(213̄1) SiClF₃ surface (R3m, #160) by r2SCAN+rVV10 → surface energy 0.09 J/m²
(011̄2) PbGeTe₂ surface (R3m, #160) by r2SCAN+rVV10 → surface energy 0.36 J/m²
(001) Ba₄Zr₃TiO₁₂ surface (I4mm, #107) by r2SCAN → surface energy 1.15 J/m²
K2TiMoN4 (Pca21), (012) surface by r2SCAN (remark: may be polar) → surface energy 1.13 J/m²
(011̄1) BaLa₂GeSe₂ surface (P3̄m1, #164) by r2SCAN → surface energy 0.70 J/m²
InGe2P (Cm), (010) surface by r2SCAN+rVV10 → surface energy 0.93 J/m²
(112̄1) MgHf₃B₈ surface (P6/mmm, #191) by r2SCAN → surface energy 2.93 J/m²
CaAl2Sb2 (R-3m), (10-11) surface by r2SCAN+rVV10 → surface energy 0.79 J/m²
(110) Sc₃C₄ surface (P4/m, #83) by r2SCAN → surface energy 1.43 J/m²
CaDy2Ta2WN6 (Pnma), (102) surface by r2SCAN → surface energy 1.95 J/m²
(101) Si₇As₅ surface (P2/m, #10) by r2SCAN → surface energy 0.25 J/m²
(001) Ca₄LaBiTa₂O₁₂ surface (P1, #1) by r2SCAN → surface energy 1.21 J/m²
Sc8Co7Rh (Pm-3m), (111) surface by r2SCAN → surface energy 2.14 J/m²
CdS (R3m), (11-20) surface by r2SCAN → surface energy 0.45 J/m²
orthorhombic LaInO3 (Pnma), (100) surface by r2SCAN → surface energy 1.16 J/m²
(112) LiIn₂Pb surface (P4/mmm, #123) by r2SCAN → surface energy 0.43 J/m²